Computed values

Task: estimate the r2SCAN with semicore states result for a Ga atom (bonded to 4 O at 1.81 to 1.90 Å) in InGaZnO4 (amorphous, low density, 4.75 g/cm³) (defect-free, melt-quenched sample 7) (remark: such values missed their lab check; a learned potential made the glass).
Answer: quadrupole coupling C_Q of ⁷¹Ga 29.3 MHz